When tetragonal TiCu<sub>2</sub>Sb [P4/mmm, no. 123] is calculated with BLYP, the theoretical energy gap is 0.00 eV.